O vacancy near the SiO<sub>2</sub>/GaN interface, polar faces of GaN, 1.1 Å into the amorphous SiO2 from interface 2, the N face, (000-1), of GaN against SiO2, total charge 0, reaction: Si-Si + a free H atom → Si• + H-Si, or a bridge of H by LC-ωPBE (remark: one path at one site in one model; not checked against measurements) → initial-state energy relative to the neutral site and a free H atom 0.02 eV, relative energy of the transition state, referenced to the neutral site plus a free H atom 1.02 eV, relative energy of the final state, neutral site plus free H atom as reference -1.00 eV
O vacancy near the interface of SiO<sub>2</sub> on the polar faces of 4H-SiC, 3.1 Å into the amorphous SiO2 from interface 1, the Si face, (0001), of 4H-SiC against SiO2, total charge 0, reaction: Si-Si + a free H atom → Si• + H-Si, or a bridge of H by hybrid DFT (HSE06) (remark: one path at one site in one model; the reactants have a lower arrangement; not checked against measurements) → initial-state energy relative to the neutral site and a free H atom 0.37 eV